DFT results

1. Ir2Ge3 (R-3c): RPBE energy of hydrogen adsorption with the revised Perdew–Burke–Ernzerhof (RPBE) functional -0.24 eV, RPBE Ead(OH) -0.39 eV